Simulation summary

LAK ΔSCF on r2SCAN geometries predicts that a Ga atom (neighbours O at 1.81, 1.83 and 1.83 Å; H at 1.64 Å; nearest metal Zn at 2.68 Å; 1.64 Å from the defect) at an O vacancy holding one H (charge +1; as H on metal; the missing O was bonded to 2 Ga and 1 Zn; nearest metals Ga at 1.8 Å, Ga at 1.9 Å, Zn at 2.6 Å, Zn at 3.0 Å and Zn at 3.2 Å) in low-density a-InGaZnO4 model with ρ = 5.24 g·cm⁻³ (remark: not checked against measurements; a learned potential made the glass; without the cell's charged background, about 0.2 eV higher per unit of positive charge) has a gallium 2p core-level binding energy minus its mean value in the film without defects of 0.23 eV.
r2SCAN ΔSCF gives a Ga atom (with a share of the trapped electrons; neighbours O at 1.90, 1.94, 2.07 and 2.34 Å; nearest metal Ga at 2.46 Å; 1.66 Å from the defect) at an O vacancy (charge 0; the missing O was bonded to 3 Ga; nearest metals Ga at 1.1 Å, Ga at 1.7 Å, Ga at 2.6 Å, Ga at 3.1 Å and Ga at 3.5 Å) in am-Ga2O3 (remark: not checked against measurements; a learned potential made the glass) a gallium 2p core-level binding energy minus its mean value in the film without defects of 0.03 eV.